* MgSn₅Te₆ in C2/m, No. 12, T = 300 K: r2SCAN+rVV10 median free path (heat carriers) 10 nm, median speed (heat carriers) 1.5 km/s, median lifetime (heat carriers) 4.9 ps